Calculated properties

freestanding (110)-oriented monoclinic ZrO<sub>2</sub> (P21/c) thin film with a thickness of 8 cation layers, with 2 H2O taken up on each face per 39 Å² cell | r2SCAN+rVV10 (remark: the same calculation in HSE06 missed its lab check; sensitive to the arrangement of H; the k-mesh can miss a band edge) | IP (bulk VBM, average of both sides) 5.85 eV
slab model of the tetragonal Hf<sub>0.5</sub>Zr<sub>0.5</sub>O<sub>2</sub> (001) surface (P42/nmc, free-standing, 3 cation layers), indexed on a 3.6 × 3.6 × 5.2 Å cell, Hf and Zr in alternate planes, bare | one-shot HSE06 on r2SCAN+rVV10 orbitals and geometries (remark: this method missed its lab check; the k-mesh can miss a band edge) | IP (bulk VBM, average of both sides) 8.70 eV
a free-standing (101) film of 5 cation layers cut from tetragonal (P42/nmc) HfO2, indexed on a 3.6 × 3.6 × 5.2 Å cell, with 1 × (O replaced by 2 Cl) on each face per 45 Å² cell | r2SCAN+rVV10 (remark: not checked against measurements; the k-mesh can miss a band edge) | E<sub>vac</sub> − E<sub>VBM</sub> averaged over both surfaces 7.86 eV | electron affinity χ (two-surface average) 3.51 eV | computed VBM–CBM gap (counting any surface states) 4.35 eV